1. Fe(111) surface [Fm-3m, #225], film thickness 17.7 Å: PW91 (remark: doubtful: it includes the strain energy of another functional's geometry) specific surface energy 2.73 J/m² [lab value: Fe (Im-3m): mean surface energy 2.1 J/m² (generally measured just below the melting point)]
2. ScAu3(0001) surface [P63/mmc, #194], film thickness 12.0 Å: PET-OMat-S (machine-learned potential) specific surface energy 0.97 J/m²